The reaction Hf(NMe2)4 → C8H23HfN4* + H* (by C-H scission; Hf(NMe2)4 = tetrakis(dimethylamido)hafnium) at a full inhibitor layer of 2,2,6,6-tetramethyl-3,5-heptanedione (enol) (bound by Hthd → C11H19O2* + ½ H2; 1.9 per nm²), less one molecule per cell, on bare Ru(0001) (1.57 nm² cell, gas at 10 Pa) was studied in transition-state theory on optB88-vdW//r2SCAN+rVV10 (remark: not checked against measurements; assumes that the H is carried off; with estimated vibrations), where its log10 of the net rate per site in s⁻¹ at 150 °C, for this reaction in the absence of competing ones equals 4.1, its log10 of the net rate per site in s⁻¹ at 250 °C, for this reaction in the absence of competing ones equals 3.4 and its log10 of the net rate per site in s⁻¹ at 350 °C, for this reaction in the absence of competing ones equals 1.9.

Within ωB97M-V//PBE0-D3(BJ), the gas-phase reaction Zr(NMe2)3(OtBu) → Zr(NMe2)3(OH) + Me2C=CH2 (remark: not checked against measurements) is found to have a heat of reaction at 298 K (ΔH, negative if exothermic) of 73.4 kJ/mol, a ΔGr at 298 K and 1 bar of 12 kJ/mol, a ΔGr at 500 K and 1 bar of -32 kJ/mol and a ΔGr at 700 K and 1 bar of -77 kJ/mol.

an isolated pair of neutral Cr and Sb atoms (lowest electronic state found, relative to the separate atoms) was studied in scalar-relativistic CCSD(T) (remark: not checked against measurements), where its interaction energy at a separation of 1.6 Å equals 13.12 eV, its interaction energy at a separation of 1.8 Å equals 4.597 eV, its interaction energy at a separation of 2 Å equals 0.730 eV, its interaction energy at a separation of 2.2 Å equals -0.870 eV and its interaction energy at a separation of 2.4 Å equals -1.415 eV.

Within r²SCAN, the 10 non-hydroxyl O atoms (those within 4 Å of the defect) at interstitial H (charge -1; as a hydroxyl; nearest metals Zn at 2.4 Å, In at 2.5 Å, Zn at 2.5 Å, Zn at 2.9 Å and Ga at 3.1 Å) in a-InGaZnO₄ at a low density of 4.75 g/cm³ (remark: not checked against measurements; a learned potential made the glass; metals trap two of the electrons, and in HSE06 such forms are almost never as stable as charge +1; without the cell's charged background, about 0.2 eV higher per unit of positive charge) is found to have an initial-state ⟨EB(defect) − EB(no defect)⟩ for the O 1s level of the same atoms of 0.04 eV.

Within r2SCAN with HSE06 band edges, Au on the Zr site in ZrO₂ (space group Pca2₁, orthorhombic) (remark: spin-orbit coupling matters here, and is left out; less sure for a partly filled d or f shell; the host's gap may be too narrow) is found to have a (-1/-2) CTL above the VBM of 2.99 eV, a (-1/-2) CTL below the CBM of 2.51 eV, a (-2/-3) CTL above the VBM of 3.36 eV and a (-2/-3) CTL below the CBM of 2.14 eV.

The reaction [C4H12NSi]* + CoCp(CO)2 → [C4H12NSi]Co(C5H5)(CO)* + CO (CoCp(CO)2 = dicarbonyl(cyclopentadienyl)cobalt) at a full inhibitor layer of bis(dimethylamino)dimethylsilane (bound by SiMe2(NMe2)2 + H* → SiC4H12N* + C2H7N; 0.7 per nm²) on methylated a-SiO₂ (SiOCH model) with 2.8 Si-CH₃ and 1.4 OH per nm² (1.45 nm² cell, gas at 10 Pa) was studied in transition-state theory on rev-vdW-DF2//r2SCAN+rVV10 (remark: not checked against measurements; one patch of a glass that a learned potential made; the slab may have a lower form; with estimated vibrations), where its log10 of the net rate per site in s⁻¹ at 150 °C, for this reaction in the absence of competing ones equals -16.7, its log10 of the net rate per site in s⁻¹ at 250 °C, for this reaction in the absence of competing ones equals -13.7 and its log10 of the net rate per site in s⁻¹ at 350 °C, for this reaction in the absence of competing ones equals -11.6.

Within PBEsol on rescaled r2SCAN geometries, S trapped at a vacancy of Ni in NiSi (space group Pnma) (S next to 4 Si and 1 Ni) (remark: not checked against measurements) is found to have a vacancy trapping energy of interstitial sulfur neglecting zero-point energy (positive when trapping is favorable) of 2.01 eV and a S–vacancy binding energy (relative to interstitial S, positive for attraction, with r2SCAN ZPE correction) of 2.01 eV.

Within r²SCAN, the Σ77 (645)[11-2] symmetric tilt grain boundary in CsCl-type RhAl is found to have a nearest-neighbor Al-Al distance (shortest) of 2.40 Å, a closest Al-Rh approach of 2.40 Å and a nearest-neighbor Rh-Rh distance (shortest) of 2.59 Å.